First-principles data

When the etch step (*O)3SiH + HF(g) + H2O(g) → (*O)2SiHF + *OH + H2O(g) (HF breaking the Si-O back bond, with H2O as the proton's relay) on α-cristobalite SiO₂(101) with a surface Si-H density of 4.9 nm⁻² (simulation box with 1.63 nm² in-plane area) is calculated with transition-state theory on HSE06-D3(BJ)//r2SCAN+rVV10 with a ωB97M-V cluster correction (remark: r2SCAN+rVV10 missed its lab check on barriers), the log₁₀ of the surface reaction rate constant k (s⁻¹) from the adsorbed state at 25 °C is -4.5, the log₁₀ of the surface reaction rate constant k (s⁻¹) from the adsorbed state at 250 °C is 1.9 and the log₁₀ of the surface reaction rate constant k (s⁻¹) from the adsorbed state at 600 °C is 5.2.